DFT results

Formula  Space group  System  Functional  Ionization energy [eV]
MgZn2O3 (10-10)  P-3m1, trigonal  slab thickness = 10.4 Å  DFT-r2SCAN  5.30
NiF3  -  (11-20)-oriented film, film thickness ~10 Å  HSE03  10.01